DFT results

Compound  Space group  Case  lab value  Functional  Remark  Result
FeS  P4/nmm  +1.6% biaxial strain in the (001) plane  -  r²SCAN+rVV10  -  density of states within about 0.2 eV of the Fermi level 0.481 states/eV per atom; mean Fermi velocity 3.315 10⁵ m/s
InGa3PAs3  Pm, monoclinic  -2.25% uniaxial strain parallel to [010]  -  DFT-PBEsol  -  energy relative to the unstrained cell 4.079 meV/atom; uniaxial stress, positive in tension -2.449 GPa
MgInGaSnN4  Pm, monoclinic  -  -  PET-OMat-S (machine-learned potential)  -  bulk modulus 126 GPa
β-MoNi4  -  -  -  DFT-PBEsol  -  energy of formation -0.11 eV per atom
Ta3Nb4VN8  Cm, monoclinic  ε_biax = +1.2% in the (001) plane  -  DFT-PBEsol  -  volume 10.6 Å³ per atom
BiP  R3m, rhombohedral  -  -  DFT-PBEsol  -  lattice constant a 4.069 Å; lattice constant c 10.37 Å; density 8.041 g/cm³; mean distance to the nearest neighbour 2.749 Å; shortest distance from Bi to another atom 2.749 Å
SrAl2PbO6  P4/mmm  at 1.5 GPa  -  DFT-PBE  -  density of states within about 0.2 eV of the Fermi level 0.505 states/eV per atom
Cs4WSeO6  P3  -  -  DFT (LDA)  doubtful  hole mass (harmonic mean over directions) 1.272 m_e
PtCdC2  P4/nmm, tetragonal  at p = 5 GPa  -  DFT-PBE  -  volume 13.3 Å³ per atom
BiSbSe3  -  sheet  -  GLLB-SC  -  calculated smallest direct gap 1.492 eV
L12 Ni3Fe  Pm-3m  -1% biaxial strain in the (001) plane  unstrained Fe0.25Ni0.75 (Pm-3m): saturation moment per atom = 1.22 μB (single crystal, 300 K, atomically ordered, volume magnetization)  DFT-PBE  -  net moment 1.21 μB per atom
InLiO  P4/mmm  +1% biaxial strain in the (001) plane  -  DFT-PBE  without LO-TO splitting  top optical phonon 356 cm⁻¹
Gd8CoGa3  P63mc  -  -  PBE+U  -  net moment 4.83 μB per atom
Cd2SSe  R3m  -  -  DFT-PBEsol  -  shear modulus (Hill average) 16.39 GPa; Young's modulus (Hill average) 44.85 GPa; elastic constant C11 83.93 GPa; elastic constant C12 45.35 GPa; elastic constant C13 40.55 GPa
AuAg9InSn  P4mm, tetragonal  -  -  DFT-r2SCAN  -  lattice constant a 4.216 Å; lattice constant c 12.28 Å; density 10.66 g/cm³; mean distance to the nearest neighbour 2.921 Å; shortest distance from Sn to its first shell of neighbours 2.962 Å; longest distance from Sn to its first shell of neighbours 2.990 Å
SnGeSeTe  Pm  -  -  DFT-r2SCAN  doubtful: it includes the strain energy of another functional's geometry  energy of formation -0.19 eV per atom